Simulation summary

When t-phase HfO2 (P42/nmc) with 6.25% Lu (cation-site basis) and 1.56% compensating O vacancies (O-site basis) (polar-phase (111) in-plane lattice, ε∥ = 0%, this phase in its lowest-energy epitaxial orientation, single quasirandom Hf30Lu2O63 supercell) is calculated with HSE06 on r2SCAN+rVV10 geometries (remark: not checked against measurements), the HOMO energy relative to the polar Pca2_1 film, anion-aligned is -0.05 eV and the conduction-band offset relative to the polar Pca21 film (anion-aligned) is 1.03 eV.